Simulation summary

amorphous multicomponent oxide with In, Ga and Zn cations in a mole ratio of 3:1:2, O atom (neighbours Ga at 1.86 Å (which has 5 O), Zn at 1.96 Å (4 O), In at 2.08 Å (6 O); 2.16 Å from the defect) at an O vacancy (charge +2; the missing O was bonded to 2 In and 1 Ga; nearest metals In at 2.2 Å, In at 2.5 Å, Ga at 3.0 Å, Ga at 3.1 Å and In at 3.3 Å) by r2SCAN ΔSCF (remark: not checked against measurements; a learned potential made the glass; includes a lasting rearrangement of the glass; without the cell's charged background, about 0.2 eV higher per unit of positive charge) -> O 1s core-level shift (CLS) from the mean O binding energy in the pristine film 0.01 eV
gas-phase reaction Al(CH3CH(CH2)CH3)2(dmap) → Al(CH3CH(CH2)CH3)2 + dmap, dmap: 1-dimethylamino-2-propoxide by a collision-limit estimate on PBE0-D3(BJ) with Lindemann falloff (remark: not checked against measurements) -> log10 of an upper bound on the rate constant in s⁻¹ at 300 °C, in 100 Pa of N₂ -27.3
CuAl₂ (copper dialuminide) [I4/mcm, #140], interstitial C-C pair, structure: θ phase, supercell: 96 sites, pair distance: 3.21 Å, shared host neighbors: 2, Al neighbors of each C: 5 by DFT-r2SCAN (remark: not checked against measurements) -> binding energy of the complex (positive if association is favoured) 0.517 eV
borazine adsorbed on α-cristobalite SiO2(101) with 4.9 single silanols per nm², coverage 0.61 per nm², intact by ωB97M-V//r2SCAN+rVV10 (remark: the same calculation in r2SCAN+rVV10 missed its lab check) -> adsorption energy E_ads (negative = exothermic) -0.55 eV
isolated neutral As–Hg atom pair, lowest state found, head-on (180° c.m. scattering), c.m. energies by scalar-relativistic PBE0 (remark: not checked against measurements) -> internuclear separation at closest approach for E = 1 eV 2.196 angstrom, internuclear separation at closest approach for E = 3 eV 1.948 angstrom, internuclear separation at closest approach for E = 10 eV 1.690 angstrom, internuclear separation at closest approach for E = 30 eV 1.442 angstrom, internuclear separation at closest approach for E = 100 eV 1.171 angstrom, internuclear separation at closest approach for E = 300 eV 0.935 angstrom
appearance of F⁺ from gaseous SiF(NH₂)₂ under electron impact (co-products: Si(NH₂)₂ + 2 e⁻) by ωB97M-V//ωB97X-D3(BJ) (remark: not checked against measurements) -> thermodynamic threshold (T = 0 K) 21.82 eV
Sr-doped m-HfO₂ (P21/c), 3.12 cat% Sr, with 1.56% compensating O vacancies, Hf₃₁SrO₆₃ SQS supercell, one configuration, matched to the polar phase's (111) plane at -2% biaxial strain, own lowest-energy orientation by r2SCAN+rVV10 (remark: the monoclinic phase is strongly distorted) -> average dynamical charge of Sr, Born (transverse) 2.69 e, average dynamical charge of Hf, Born (transverse) 5.14 e, average dynamical charge of O, Born (transverse) -2.57 e
In-Zn-O in the amorphous phase (In:Zn at. ratio 1:3), O atom (neighbours Zn at 2.02 Å (which has 4 O), Zn at 2.03 Å (4 O), Zn at 2.10 Å (4 O), Zn at 2.14 Å (4 O), Zn at 2.29 Å (5 O); H at 2.13 Å; 2.13 Å from the defect) at interstitial H (charge 0; as H on metal; nearest metals Zn at 1.7 Å, Zn at 2.0 Å, Zn at 2.0 Å, Zn at 2.7 Å and Zn at 3.1 Å) by LAK on r2SCAN geometries (remark: a learned potential made the glass; the structure isn't a minimum in HSE06; this form is never the stable one in HSE06) -> l = 0 component of the spin population in the atom's PAW augmentation sphere 0.006 electrons, p-projected spin density integrated over the atomic PAW sphere 0.161 electrons